Calculated properties

Task: estimate the PBE0 result for layered perovskite Sr2RuO4 (I4/mmm).
Answer: incompressibility 146 GPa

Task: estimate the PBE0 result for Cs3As (No. 185).
Answer: computed VBM–CBM gap 1.04 eV